Simulation summary

- ordered Mg0.5Hg0.5Se in P-4m2, S_Se center, 1 out of 16: PBE+D3(BJ) calculated widest gap near the Fermi level 0.569 eV, calculated gap between filled and empty levels 0.569 eV